Computed values

formula, case, theory, remark, result
"PtSSe stacked AbC BaC on a HfS2 layer, its Se side down and S side up (Se-Pt-S)", "sites labeled bottom to top, uppercase for anions and lowercase for cations, strained to the same lattice parameter", r2SCAN+rVV10, not checked against measurements, total energy relative to the AbC AcB stacking 16.16 meV per unit cell; van der Waals gap (distance between facing atomic planes) 3.187 Å; electrostatic potential of the top vacuum region relative to the bottom one -825.0 mV; rigid-layer shear mode frequency 11.4 cm-1; rigid-layer breathing mode frequency 26.7 cm-1; sheet density of electrons donated by the lower layer to the upper layer 2.24 ×10¹² cm⁻²
PtSSe (Se-Pt-S from the bottom) on PtS2 bilayer midway between AbC AcB and AbC BaC stacking, "sites labeled bottom to top, uppercase for anions and lowercase for cations, strained to the same lattice parameter", r2SCAN+rVV10, not checked against measurements, total energy relative to the AbC AcB stacking 26.64 meV per unit cell; van der Waals gap (distance between facing atomic planes) 3.144 Å; electrostatic potential of the top vacuum region relative to the bottom one -588.4 mV
SnSSe (Se-Sn-S from the bottom) on SnSe2 bilayer midway between AbC AcB and AbC BaC stacking, "sites labeled bottom to top, uppercase for anions and lowercase for cations, strained to the same lattice parameter", LDA, not checked against measurements, total energy relative to the AbC AcB stacking 33.49 meV per unit cell; van der Waals gap (distance between facing atomic planes) 2.951 Å; electrostatic potential of the top vacuum region relative to the bottom one -290.2 mV